Sc2PtPd [Fm-3m] / HSE06 / density of states within about 0.2 eV of the Fermi level: 0.452 states/eV per atom / mean Fermi velocity: 7.736 10⁵ m/s
ZrMoPt4 [#47] / PBEsol / density of states within about 0.2 eV of the Fermi level: 0.617 states/eV per atom / shear modulus (Hill average): 111.4 GPa / Young's modulus (Hill average): 292.2 GPa / Poisson's ratio (Hill average): 0.311 / longitudinal speed of sound in a polycrystal: 4.883 km/s / transverse speed of sound in a polycrystal: 2.557 km/s
GaZn5 [P-3m1] / HSE12 / density of states within about 0.2 eV of the Fermi level: 0.238 states/eV per atom
TiFeNiAl [#216], under biaxial strain of +4.5% in the (001) plane / r2SCAN / density of states within about 0.2 eV of the Fermi level: 0.402 states/eV per atom / mean Fermi velocity: 3.273 10⁵ m/s / spin polarisation near the Fermi level: 71.35 % / largest spin moment on one atom: 1.335 μB / energy relative to the unstrained cell: 42.54 meV/atom / mean in-plane stress, positive in tension: 11.51 GPa
Ta2PtPd [#65] / HSE06 / density of states within about 0.2 eV of the Fermi level: 0.475 states/eV per atom / mean Fermi velocity: 6.726 10⁵ m/s / shear modulus (Hill average): 107.7 GPa / Young's modulus (Hill average): 282.0 GPa / Poisson's ratio (Hill average): 0.310 / longitudinal speed of sound in a polycrystal: 4.764 km/s
Cu2CdPbSe2Te2 [Fmm2], at 2 GPa / MS-PBEl / density of states within about 0.2 eV of the Fermi level: 0.220 states/eV per atom
Ti2BP [P63/mmc] / HSE06 / density of states within about 0.2 eV of the Fermi level: 0.236 states/eV per atom / shear modulus (Hill average): 109.6 GPa / Young's modulus (Hill average): 270.9 GPa / elastic constant C11: 261.1 GPa / elastic constant C12: 96.44 GPa / elastic constant C13: 124.4 GPa
HfMnCoRh [#216] / r2SCAN / density of states within about 0.2 eV of the Fermi level: 0.331 states/eV per atom / mean Fermi velocity: 4.557 10⁵ m/s / spin polarisation near the Fermi level: 68.69 % / largest spin moment on one atom: 3.902 μB
TaCo2Sb2 [#164] / optB86b-vdW / density of states within about 0.2 eV of the Fermi level: 0.718 states/eV per atom
InGa3N3As [#8], under biaxial strain of +2% in the (010) plane / r2SCAN / density of states within about 0.2 eV of the Fermi level: 0.068 states/eV per atom / energy relative to the unstrained cell: 9.579 meV/atom / mean in-plane stress, positive in tension: 4.995 GPa
TaHf2Mo3Al2 [#5], at the lattice parameters of TaNb2Mo3Al2 / N12 / density of states within about 0.2 eV of the Fermi level: 1.093 states/eV per atom
TaWMoP3 [R3] / LDA / density of states within about 0.2 eV of the Fermi level: 0.495 states/eV per atom
CaScLi2Ga2 [#164] / HSE06 / density of states within about 0.2 eV of the Fermi level: 0.449 states/eV per atom / shear modulus (Hill average): 29.47 GPa / Young's modulus (Hill average): 71.37 GPa / elastic constant C11: 102.9 GPa / elastic constant C12: 20.89 GPa / elastic constant C13: 12.86 GPa
Ti2VMoN4 [P-6m2] / r2SCAN+SOC / density of states within about 0.2 eV of the Fermi level: 0.526 states/eV per atom
Sc3S2 [#166], +4.5% [11-20]/[0001] shear strain / LDA / density of states within about 0.2 eV of the Fermi level: 0.932 states/eV per atom / energy relative to the unstrained cell: 5.973 meV/atom / shear stress: 2.303 GPa
Mg2ZnCu2O5 [#44] / TM (remark: doubtful: the cell isn't fully relaxed) / density of states within about 0.2 eV of the Fermi level: 0.265 states/eV per atom / spin polarisation near the Fermi level: -85.73 % / largest spin moment on one atom: 0.613 μB
MnCo4Tl2In [#47] / LDA+SOC / density of states within about 0.2 eV of the Fermi level: 0.880 states/eV per atom / largest spin moment on one atom: 3.054 μB / largest orbital moment on one atom, in size: 0.027 μB
ScGa2AlSb4 [#12] / HSE06 / density of states within about 0.2 eV of the Fermi level: 0.351 states/eV per atom
TaMo3 [#129] / PBEsol / density of states within about 0.2 eV of the Fermi level: 0.438 states/eV per atom
CoRh2Ni [#119], at the lattice parameters of CoRh2Pt / PBEsol / density of states within about 0.2 eV of the Fermi level: 1.851 states/eV per atom / mean Fermi velocity: 2.106 10⁵ m/s / spin polarisation near the Fermi level: -13.41 % / largest spin moment on one atom: 1.884 μB
PdIn [Pm-3m], +2.25% uniaxial strain along [111] / r2SCAN / density of states within about 0.2 eV of the Fermi level: 0.316 states/eV per atom / mean Fermi velocity: 11.06 10⁵ m/s / energy relative to the unstrained cell: 3.342 meV/atom / uniaxial stress, positive in tension: 3.045 GPa
Ru5Ni [#187], [1-100] axis strained by +3.6%, remaining dimensions unchanged / HSE06 / density of states within about 0.2 eV of the Fermi level: 0.694 states/eV per atom / energy relative to the unstrained cell: 27.89 meV/atom / uniaxial stress, positive in tension: 18.59 GPa
PtCu [#63] / LDA / density of states within about 0.2 eV of the Fermi level: 0.846 states/eV per atom / mean Fermi velocity: 3.346 10⁵ m/s
MgAgAl4 [#12], under biaxial strain of +0.8% in the (001) plane / SCAN / density of states within about 0.2 eV of the Fermi level: 0.357 states/eV per atom